{"compound": "α-alumina", "space_group": "R-3c", "system": "aluminum vacancy next to substitutional carbon on the aluminum site, charge -3, C3 symmetry", "method": "HSE06 at r2SCAN's lattice", "average distance between the defect C atom and 3 neighboring O atoms [angstrom]": 1.378}
{"compound": "alpha-quartz SiO2", "space_group": "P3221", "system": "C on Si's site, charge +1, C1 symmetry", "method": "r2SCAN", "average distance between the defect C atom and 3 neighboring O atoms [angstrom]": 1.281, "net integrated spin magnetization [Bohr magnetons]": 1}